Q: What does hybrid DFT (HSE06) give for Sn on Si's site in beta-Si3N4 (P63/m) (remark: shallow levels aren't counted)?
A: The highest stable charge is 0 e and the lowest stable charge is -2 e.